Formula	Case	Functional	Remark	Result
reaction AlH3(N(CH3)3)* → AlH3* + N(CH3)3* on Al-terminated γ-TiAl(110) precovered with 3.7 CH3CH(CH3)O per nm²	surface cell area 1.37 nm²	rev-vdW-DF2	this method missed its lab check on clean surfaces' barriers; the layer rearranges into a higher form than its reference, and a lower one may exist; it may split as it lands; the search may have missed a lower arrangement of the layer; the barrier may be far too high, as the top wasn't joined to the reactant; no saddle, as the path falls straight to the products	energy of the proposed path's top above the adsorbed reactant 0.80 eV
AlCl3* → AlCl2* + Cl* step on Al3Ta(110) with Al termination and 8.6 Cl per nm² preadsorbed	surface cell area 1.4 nm²	RPBE//rev-vdW-DF2	the surface itself rearranges; the layer rearranges into a higher form than its reference, and a lower one may exist; an adsorbed state may be short-lived; the layer has a lower arrangement that the search missed; the barrier may be far too high, as the path may not begin at the reactant's lowest pose; may include a further rebuilding of the surface; no saddle, and the path may rise further; the reactant is unbound in this method, so this means little	energy of the proposed path's top above the adsorbed reactant 1.50 eV
reaction AlH3(N(CH3)3)* → AlH2(N(CH3)3)* + H* on Al-terminated RuAl(100) precovered with 13.0 F per nm²	surface cell area 1.07 nm²	RPBE//rev-vdW-DF2	the layer rearranges into a higher form than its reference, and a lower one may exist; an adsorbed state may be short-lived; the surface itself rearranges; no saddle, as the path falls straight to the products; the top lies below the separated reactants or products	energy of the proposed path's top above the adsorbed reactant -0.16 eV
loss of NH3 from Mo(N(CH3)2)4(NH3)* to give Mo(N(CH3)2)4* + NH3* on Mo/N-terminated β-Mo2N(001)	-	rev-vdW-DF2	this method missed its lab check; the barrier may be far too high, as the path may not begin at the reactant's lowest pose; no saddle, as the path falls straight to the products; further bonds break past the saddle	energy of the proposed path's top above the adsorbed reactant 0.28 eV
Co(CO)4* → Co(CO)3* + CO* on Co-precovered, Si-terminated CoSi2(111) (5.4 Co/nm²)	surface cell area 1.12 nm²	r2SCAN+rVV10//rev-vdW-DF2	the same calculation in rev-vdW-DF2 missed its lab check on clean surfaces' barriers; may include the slab's own magnetism; an adsorbed state may be short-lived; it may split as it lands; the program warned about an electronic state; no saddle, as the path falls straight to the products; the top lies below the separated reactants or products	energy of the proposed path's top above the adsorbed reactant -0.06 eV
Si2H6* → 2 SiH3* step on WSi2(112) (tetragonal, Si-terminated) at an Cl precoverage of 8.0 atoms per nm²	surface cell area 1.24 nm²	RPBE//rev-vdW-DF2	the surface itself rearranges; the layer has a lower arrangement that the search missed; may include a further rebuilding of the surface; no saddle, and the path may rise further; the reactant is unbound in this method, so this means little	energy of the proposed path's top above the adsorbed reactant 2.87 eV
reaction AlH2(dmap)* → AlH(dmap)* + H* on Ni(111)	dmap: 1-dimethylamino-2-propoxide	RPBE//rev-vdW-DF2	no saddle, as the path falls straight to the products; further bonds break past the saddle; the top lies below the separated reactants or products	energy of the proposed path's top above the adsorbed reactant -0.29 eV; energy of the proposed path's top relative to the gas-phase reactant -1.00 eV
elementary step CHC(O)O* + * → CHCO* + O* on Ir(100)	-	optB88-vdW//rev-vdW-DF2	the same calculation in rev-vdW-DF2 missed its lab check; no saddle was found on the path	energy of the proposed path's top above the adsorbed reactant 0.53 eV
MoO2Cl2* → MoOCl2* + O* on the Si-terminated Mo3Si(110) surface with 7.4 CH3/nm² preadsorbed	surface cell area 1.35 nm²	optB88-vdW//rev-vdW-DF2	the same calculation in rev-vdW-DF2 missed its lab check on clean surfaces' barriers; the surface itself rearranges; the layer rearranges into a higher form than its reference, and a lower one may exist; the layer has a lower arrangement that the search missed; the barrier may be far too high, as the path may not begin at the reactant's lowest pose; the barrier may be far too high, as the top wasn't joined to the reactant; no saddle, as the path falls straight to the products	energy of the proposed path's top above the adsorbed reactant 0.81 eV
Al(C2H5)2Br(ads) → Al(C2H5)Br(ads) + C2H5(ads) on Al-terminated ZrAl3-type ZrAl3(110)	-	rev-vdW-DF2	this method missed its lab check; no saddle, as the path falls straight to the products	energy of the proposed path's top above the adsorbed reactant 0.02 eV; energy of the proposed path's top relative to the gas-phase reactant -1.67 eV
Mo(CO)2(NO)* → Mo(CO)2* + NO* on Mo(110)	-	r2SCAN+rVV10//rev-vdW-DF2	the same calculation in rev-vdW-DF2 missed its lab check; the barrier may be far too high, as the path may not begin at the reactant's lowest pose; no saddle, as the path falls straight to the products	energy of the proposed path's top above the adsorbed reactant 0.65 eV
the reaction PtF6* → PtF5* + F* on Si-terminated PtSi(011) (axes b < a < c) precovered with 5.7 Cl per nm²	1.58 nm² cell	rev-vdW-DF2	this method missed its lab check on clean surfaces' barriers; the surface itself rearranges; the layer rearranges into a higher form than its reference, and a lower one may exist; an adsorbed state may be short-lived; no saddle, as the path falls straight to the products; further bonds break past the saddle	energy of the proposed path's top above the adsorbed reactant 0.02 eV
reaction Ti(N(CH3)2)2(Cp)* → Ti(N(CH3)2)(Cp)* + N(CH3)2* on Si/Ti-terminated C54-TiSi2(131) (axes a < b < c)	-	RPBE//rev-vdW-DF2	no saddle was found on the path	energy of the proposed path's top above the adsorbed reactant 0.01 eV
SiH4* → SiH3* + H* step on the (111) facet of Rh precovered with 1.3 hfac per nm²	1.57 nm² cell, hfac: hexafluoroacetylacetonate	RPBE//rev-vdW-DF2	an adsorbed state may be short-lived; only a state on top of the layer, and a chemisorbed one may have been missed; it may split as it lands; no saddle, as the path falls straight to the products; further bonds break past the saddle; the top lies below the separated reactants or products	energy of the proposed path's top above the adsorbed reactant -0.04 eV
Co(acac)3 → Co(acac)2 + acac (reactant and products adsorbed on Co(0001))	acac: acetylacetonate	rev-vdW-DF2	this method missed its lab check; close to its periodic image, so may depend on the cell's size; it probably has a faster way to split; no saddle, and the path may rise further	energy of the proposed path's top above the adsorbed reactant 0.28 eV; energy of the proposed path's top relative to the gas-phase reactant -2.33 eV
reaction Al(Me-amd)(C2H5)2* → Al(Me-amd)(C2H5)* + C2H5* on Al/Cu-terminated η2-CuAl(001) (axes b < c < a)	Me-amd: N,N'-dimethylacetamidinate	RPBE//rev-vdW-DF2	no saddle was found on the path	energy of the proposed path's top above the adsorbed reactant 0.22 eV; energy of the proposed path's top relative to the gas-phase reactant 0.28 eV
surface reaction Mo(PF3)4* → Mo(PF3)3* + PF3* on tetragonal MoSi2(110) (Mo/Si termination)	-	RPBE//rev-vdW-DF2	an earlier saddle may be higher; no saddle was found on the path	energy of the proposed path's top above the adsorbed reactant 0.43 eV
Al(CH3CH(CH2)CH3)2I* → Al(CH3CH(CH2)CH3)2* + I* on the Al-terminated Al3Ti(110) surface	-	optB88-vdW//rev-vdW-DF2	the same calculation in rev-vdW-DF2 missed its lab check; no saddle, as the path falls straight to the products; further bonds break past the saddle	energy of the proposed path's top above the adsorbed reactant 0.01 eV
SiH2Br* → SiH2* + Br* on the Sc/Si-terminated ScSi(010) surface (lattice constants c < a < b)	-	r2SCAN+rVV10//rev-vdW-DF2	the same calculation in rev-vdW-DF2 missed its lab check; a bond is so stretched that an adsorbate may be little more than its pieces; no saddle was found on the path	energy of the proposed path's top above the adsorbed reactant 0.00 eV
Si3H8* → SiH3SiH2* + SiH3* on F-precovered, Si-terminated TaSi2(10-12) (15.7 F/nm²)	surface cell area 1.53 nm²	RPBE//rev-vdW-DF2	the surface itself rearranges; the layer rearranges into a lower form than its reference; an adsorbed state may be short-lived; it may split as it lands; the layer has a lower arrangement that the search missed; counts from the reactant's rearranged layer; the search may have missed a lower arrangement of the layer; may include a further rebuilding of the surface; no saddle, and the path may rise further; the reactant is unbound in this method, so this means little	energy of the proposed path's top above the adsorbed reactant 2.21 eV
Si3H8* dissociation into SiH3SiH2SiH2* and H* on Si-terminated NbSi2(10-12) with 6.5 preadsorbed Br atoms per nm²	surface cell area 1.53 nm²	optB88-vdW//rev-vdW-DF2	the same calculation in rev-vdW-DF2 missed its lab check on clean surfaces' barriers; the surface itself rearranges; an adsorbed state may be short-lived; the layer rearranges into a higher form than its reference, and a lower one may exist; the barrier may be far too high, as the top wasn't joined to the reactant; getting through the layer probably has a higher barrier; no saddle, as the path falls straight to the products	energy of the proposed path's top above the adsorbed reactant 0.71 eV; energy of the proposed path's top above the separately adsorbed products 0.71 eV
cyclo[CH(O)CH2CH2CHCHCH2CH2CH]_ads → cyclo[C(O)CH2CH2CHCHCH2CH2CH]_ads + H_ads at the platinum (111) surface	-	rev-vdW-DF2	this method missed its lab check; the barrier may be far too high, as the top wasn't joined to the reactant; no saddle, as the path falls straight to the products	energy of the proposed path's top above the adsorbed reactant 0.27 eV
reaction Ru(chd)(CO)3* → Ru(chd)(CO)2* + CO* on Ru(10-15) precovered with 11.8 H per nm²	1.69 nm² cell, chd: 1,3-cyclohexadiene	RPBE//rev-vdW-DF2	an adsorbed state may be short-lived; no saddle, as the path falls straight to the products; the reactant is unbound in this method, so this means little	energy of the proposed path's top above the adsorbed reactant 0.01 eV
reaction AlH3(N(CH3)3)* → AlH3* + N(CH3)3* on Al/Ir-terminated IrAl(110) precovered with 15.6 Ir per nm²	surface cell area 1.02 nm²	optB88-vdW//rev-vdW-DF2	the same calculation in rev-vdW-DF2 missed its lab check on clean surfaces' barriers; a bond is so stretched that an adsorbate may be little more than its pieces; an adsorbed state may be short-lived; it may split as it lands; no saddle, and the path may rise further	energy of the proposed path's top above the adsorbed reactant 1.87 eV
reaction Ni(acac)2* → Ni(acac)* + acac* on Al/Ni-terminated NiAl(110) precovered with 1.8 CH3CH(CH2)CH3 per nm²	1.64 nm² cell, acac: acetylacetonate	r2SCAN+rVV10//rev-vdW-DF2	the same calculation in rev-vdW-DF2 missed its lab check on clean surfaces' barriers; the barrier may be far too high, as the top wasn't joined to the reactant; no saddle, as the path falls straight to the products	energy of the proposed path's top above the adsorbed reactant 0.70 eV; energy of the proposed path's top relative to the gas-phase reactant -1.74 eV
CCCC(CF)O* → CCCC(C)O* + F* step on a θ-CuAl2(101) slab with mixed Al/Cu termination	-	RPBE//rev-vdW-DF2	the surface itself rearranges; the barrier may be far too high, as the top wasn't joined to the reactant; no saddle, as the path falls straight to the products	energy of the proposed path's top above the adsorbed reactant 0.67 eV